Q: What does PET-OMAD-S (machine-learned potential) give for Mg-site Zn in MgAl₃ (Cmmm) (1 in 8)?
A: The substitution energy is 0.05 eV.

Task: estimate the SevenNet-0 (machine-learned potential) result for N-site O (next to 2 In and 4 Sc) in Sc₄InN₅ (C2/m) (1 in 15).
Answer: substitution energy -2.70 eV

Q: What does DFT (PBEsol) give for Na-site Li in NaLaTi₂O₆ (I-42m) (1 in 4)?
A: The substitution energy is 0.14 eV.

Task: estimate the r2SCAN meta-GGA result for Sn-site Ga (3-fold site) in Sn₄As₃ (R-3m) (1 in 16) (remark: doubtful: it includes the strain energy of another functional's geometry).
Answer: substitution energy 0.10 eV

Q: What does DFT (PBEsol) give for Re-site Ta in cubic ReO₃ (Pm-3m) (1 in 8) (remark: doubtful: it includes the strain energy of another functional's geometry)?
A: The substitution energy is -3.43 eV.

Q: What does r2SCAN+rVV10 give for Cl substituting for O (site 3 of 3) in GeSn3O8 (Immm) (1 in 16) (remark: doubtful: it includes the strain energy of another functional's geometry)?
A: The substitution energy is 4.46 eV.

Q: What does PET-MAD-S 1.6+D3(BJ) (machine-learned potential) give for Y-site Ca (site 3 of 3) in Y₃In₂Al₂GaN₈ (Cm) (1 in 6)?
A: The substitution energy is 2.13 eV.

Q: What does PET-OMat-S (machine-learned potential) give for Ge-site B in Th₂SiGeO₈ (I-4m2) (1 in 4)?
A: The substitution energy is 0.08 eV.

Q: What does r2SCAN+rVV10 give for Te-site P (site 3 of 3) in Ga₄Te₃Se (P-3m1) (1 in 18) (remark: doubtful: it includes the strain energy of another functional's geometry)?
A: The substitution energy is 0.78 eV.

Q: What does DFT (PBEsol) give for In-site Ga (10-fold site) in InTe (I4/mcm) (1 in 16) (remark: doubtful)?
A: The substitution energy is 0.33 eV.

Task: estimate the MACE-MPA-0 (machine-learned potential) result for Cd-site In in NaCdP (P6₃mc) (1 in 8).
Answer: substitution energy 0.18 eV

Task: estimate the LAK result for N-site O in Zr₂N (P4₂/mnm) (1 in 8) (remark: doubtful: it includes the strain energy of another functional's geometry).
Answer: substitution energy -1.84 eV

Q: What does optB86b-vdW give for N-site O in WN (P3m1) (under +1.2% of biaxial strain in the (0001) plane, 1 in 18) (remark: doubtful: it includes the strain energy of another functional's geometry)?
A: The substitution energy is -0.45 eV.

Task: estimate the DFT (PBEsol) result for Al-site Sn in MgAl (R-3m) (1 in 16) (remark: doubtful: it includes the strain energy of another functional's geometry).
Answer: substitution energy -0.32 eV

Task: estimate the PBE+D3(BJ) result for Ge substituting for Ga in GaNO4 (I-4) (1 in 4) (remark: doubtful: it includes the strain energy of another functional's geometry).
Answer: substitution energy 1.65 eV

Q: What does MACE-MPA-0 (machine-learned potential) give for Ge-site Al (site 2 of 5) in Ge₅Si₃ (P3m1) (1 in 20)?
A: The substitution energy is 0.30 eV.